DFT results

Crystal, Symmetry, System, Theory, Remark, Result
HfTiO4 (hafnium titanate), P21, -, SCAN, doubtful, mean electron effective mass 2.50 m_e
MgZn2O3, P3m1, +1.5% biaxial strain in the (0001) plane, PET-MAD-S 1.6 (machine-learned potential), -, volume 12.0 Å³/atom